With r2SCAN, we obtain for the Si(110)–Y3Si5 interface, with interfacial Al a γ_int of 0.91 J m⁻².
With r2SCAN, we obtain for the 3C-SiC(001)–TiC interface a γ_int of 1.71 J m⁻².
With r2SCAN, we obtain for the InGaAs2(001)–CaSi interface a γ_int of -0.61 J m⁻².
With r2SCAN, we obtain for the 4H-SiC(0001)–NbGe2 interface a γ_int of 1.93 J m⁻².
Calculations on the Si(001)–ErSi interface, with interfacial S with r2SCAN yield a γ_int of 0.57 J m⁻².
Calculations on the Ge(001)–ErAu2 interface with r2SCAN yield a γ_int of 0.82 J m⁻².
Calculations on the CdS(10-10)–Cr3Ge interface with r2SCAN yield a γ_int of 1.41 J m⁻².
With r2SCAN, we obtain for the Ge(110)–V3Ge interface a γ_int of 0.97 J m⁻².
Calculations on the SiGe(110)–Nb3Ir interface with r2SCAN yield a γ_int of 0.68 J m⁻².
Calculations on the InGaP2(001)–TaMoN interface with r2SCAN yield a γ_int of 0.32 J m⁻².
With r2SCAN, we obtain for the ZnTe(001)–PdSn interface a γ_int of 0.89 J m⁻².
Calculations on the InAlP2(001)–YRh interface with r2SCAN yield a γ_int of -0.68 J m⁻².
Calculations on Li on ZnO(0001) with r2SCAN yield a γ_int of -6.88 J m⁻².
Calculations on the 3C-SiC(110)–Cu interface with r2SCAN yield a γ_int of 2.44 J m⁻².
With r2SCAN, we obtain for the ZnO(10-10)–YIr interface a γ_int of -2.93 J m⁻².
Calculations on the Si(111)–Ca5Au3 interface with r2SCAN yield a γ_int of 0.20 J m⁻².
With r2SCAN, we obtain for the AlGaN2(10-10)–Ta3B4 interface a γ_int of 2.45 J m⁻².
Calculations on the BeTe(110)–ZrSi interface with r2SCAN yield a γ_int of 0.22 J m⁻².
Calculations on the Si(001)–V3Si interface, with interfacial Sn with r2SCAN yield a γ_int of 1.20 J m⁻².
With r2SCAN, we obtain for HfSi on ZnO(0001) a γ_int of -2.08 J m⁻².
Calculations on the ZnSe(110)–Sc5Si3 interface with r2SCAN yield a γ_int of -1.12 J m⁻².
With r2SCAN, we obtain for the Si(001)–CaSn3 interface a γ_int of 0.53 J m⁻².
Calculations on the F-terminated diamond(111)–Y2C interface with r2SCAN yield a γ_int of -7.10 J m⁻².
With r2SCAN, we obtain for TiAl on AlGaSb2(110) a γ_int of 0.94 J m⁻².